Computed values

MoNbS4 in P-6m2, #187, neutral niobium-on-molybdenum antisite, 24-atom cell, from the pure elements by MACE-MPA-0 (machine-learned potential) (remark: doubtful: it includes the strain energy of another functional's geometry) => defect formation enthalpy ΔHf -0.5 eV
RuCuAl4 in P4/mmm, neutral Ru-on-Cu antisite, 24-atom cell, from the pure elements by PET-MAD-S 1.6 (machine-learned potential) => defect formation enthalpy ΔHf -1.8 eV
pseudocubic CdIn2Se4, neutral indium-on-cadmium antisite, 28-atom cell, from the pure elements by LDA (remark: doubtful: it includes the strain energy of another functional's geometry) => defect formation enthalpy ΔHf 0.6 eV
Cd2SSe in P3m1, #156, neutral selenium-site vacancy (site 2 of 2), 32-atom cell, from the pure elements by GGA-PBEsol => defect formation enthalpy ΔHf 2.7 eV
I2Te2Th in C2/m, #12, neutral thorium-site vacancy, 30-atom cell, from the pure elements by r2SCAN+D3(BJ) => defect formation enthalpy ΔHf 7.0 eV
MoCoNi3Si7 in R3m, neutral Co interstitial, 36-atom cell, from the pure elements by r²SCAN => defect formation enthalpy ΔHf -0.5 eV
ZrHf2N4 in Pm, neutral N interstitial, 28-atom cell, from the pure elements by GGA-PBE => defect formation enthalpy ΔHf 1.8 eV
Ge9Sn in Cm, #8, neutral germanium-site vacancy (site 7 of 9), 30-atom cell, Sn-rich by MACE-MPA-0 (machine-learned potential) => defect formation enthalpy ΔHf 1.3 eV
LiNaNb2O6 in R3, #146, neutral lithium-site vacancy, 40-atom cell, from the pure elements by GGA-PBEsol => defect formation enthalpy ΔHf 5.0 eV
Mg3OSe5Zn3 in R3, #146, neutral zinc-site vacancy (site 2 of 3), 24-atom cell, from the pure elements by RPBE (remark: doubtful: it includes the strain energy of another functional's geometry) => defect formation enthalpy ΔHf 2.9 eV
CdF8Mg3 in Pmmm, #47, neutral fluorine-site vacancy (site 2 of 4), 36-atom cell, from the pure elements by GGA-PBE (remark: doubtful: it includes the strain energy of another functional's geometry) => defect formation enthalpy ΔHf 6.5 eV
AsGa4N3 in P-43m, #215, neutral nitrogen-site vacancy, 32-atom cell, from the pure elements by GGA-PBEsol => defect formation enthalpy ΔHf 0.5 eV
CHfN2Zr2 in P-3m1, #164, neutral zirconium-site vacancy, 24-atom cell, from the pure elements by SevenNet-l3i5 (machine-learned potential) => defect formation enthalpy ΔHf 4.8 eV
AsIn6Sb5 in P-4m2, #115, neutral arsenic-on-antimony antisite (site 1 of 3), 24-atom cell, from the pure elements by GGA-PBE => defect formation enthalpy ΔHf -0.1 eV
InAlSb2 in R3m, neutral Al vacancy, 28-atom cell, from the pure elements by r²SCAN => defect formation enthalpy ΔHf 2.9 eV
Si4Ge3Sn in P3m1, neutral Ge-on-Si antisite (next to 1 Ge and 3 Sn), 32-atom cell, from the pure elements by PET-OMat-S (machine-learned potential) => defect formation enthalpy ΔHf -0.1 eV